Computed values

tetragonal intermetallic Ir₃Fe₄ (space group I4/mmm, #139) by PBEsol => calculated bandgap energy 0.0 eV
rhombohedral HgMgTe₂ (mercury magnesium telluride) (space group R3m, #160), (112̄0) surface plane, film thickness 9.2 Å by HSE06@PBE => calculated bandgap energy 2.0 eV
orthorhombic KO (potassium oxide) (space group Cmce, #64), (110) surface plane, film thickness 4.8 Å by PBEsol+D3(BJ) => calculated bandgap energy 1.2 eV
tetragonal CsO2 (space group I4/mmm), (001) surface, 7.1 Å film by r²SCAN => calculated bandgap energy 0.0 eV